[DFT-r2SCAN] CuZnGaS3 [I212121]: net magnetic moment μ = 0.0 μB/atom